Computed values

Compound, Symmetry, System, Functional, Remark, Electron effective mass [m_0]
NbReSe4, Pm, -, PBEsol+SOC, doubtful, 0.61
SNF3, Pnma, at 6 GPa, v2-sregTM, -, 0.70
In6AlSb7, R3m, -, DFT-r2SCAN, doubtful: the gap is so narrow that the bands may be inverted, 0.02
C6H6S6, P2_1/c, at 3 GPa, HISS, -, 1.26
RbMgCuTe2, I-4m2, -, WC, -, 0.16
ordered Cs0.5Rb1.5PBr5, Pmm2, at 1 GPa, DFT-r2SCAN, doubtful, 0.59
InGa3S4, R3m, at 4 GPa, rev-vdW-DF2, doubtful, 0.47
C2H6Mg, P2_1/c, -, SCAN+rVV10, -, 0.44
Ba4AsTe2I, I4/mmm, on the lattice of Ba4SbTe2I, DFT-HSE06, -, 0.38
PbZrTi2O7, P2_1/m, -, DFT-r2SCAN, -, 4.51
InAl5As3P3, P3m1, -, DFT-r2SCAN, -, 0.33
Ba2Sc2O5, C2/m, on the lattice of Sr2Sc2O5, DFT-r2SCAN, -, 0.75
KGaGeO4, C2, -, DFT-r2SCAN, -, 0.47
C6H4Br2O2Se, Pc, at 0.5 GPa, rVV10, doubtful, 0.86
PoBiBr, P3m1, -, r2SCAN+D3(BJ), -, 0.14
LaH2Br, R-3m, -, rev-vdW-DF2, -, 2.90
SrPb2Te2Se, Immm, -, AK13, doubtful, 0.30
Cs2AgAuCl6, I4/mmm, +1.6% uniaxial strain along [001], optB88-vdW, -, 0.31
BaSrTiS4, P2_1/m, -, DFT-r2SCAN, -, 1.29
Sr2Ca2Bi2Se, I4/mmm, -, r2SCAN+rVV10, -, 0.10
YAlGeO5, Pbam, +1.5% biaxial strain in the (010) plane, DFT-PBEsol, -, 0.43
Cu2CdSiS3Te, Cm, -, DFT-PBEsol, -, 0.15
NaRhS2, R3m, -, DFT-r2SCAN, -, 0.38
Cd5Zn2Se7, R3m, +0.5% biaxial strain in the (0001) plane, DFT-PBEsol, -, 0.06
P2S2Se, R-3m, -, HLE17, -, 0.20
PbCd3SeTe3, R3m, -, DFT-r2SCAN, -, 0.16
In5GaAlN7, R3m, -, DFT-r2SCAN, -, 0.13
NiCo2HfO6, R3, "+2.4% biaxial strain in the (0001) plane, other dimensions held", DFT-PBEsol, -, 2.44
ordered Ge0.5Si0.5O2, P-42_1m, -0.8% biaxial strain in the (001) plane, DFT-PBEsol, -, 0.34
NbCl5, P6_3/mmc, -, rev-vdW-DF2, doubtful, 3.58
Sr2ScNbO6, C2/m, -, DFT-r2SCAN, doubtful, 0.75
C3H20N4O10, Fmm2, -, optB86b-vdW, -, 0.66